Computed values

RPBE//r²SCAN+rVV10 gives an inhibitor layer of p-toluidine (bound by toluidine → C7H8N* + ½ H2) on bare (111) face of copper (1.48 nm² cell) (remark: r2SCAN+rVV10 missed its lab check on layers' densities and losses) a reaction energy per newly adsorbed molecule as the surface density rises from 4 to 4.7 molecules/nm² of 1.29 eV.

detailed balance with unit sticking on optB88-vdW//rev-vdW-DF2 gives CH3CH2CH2CH3/Rh(111) (remark: the same calculation in rev-vdW-DF2 missed its lab check on binding energies) a log10 of the desorption rate constant in s⁻¹ at 200 °C of 8.8, a log10 of the desorption rate constant in s⁻¹ at 300 °C of 10.0 and a log10 of the desorption rate constant in s⁻¹ at 400 °C of 10.7.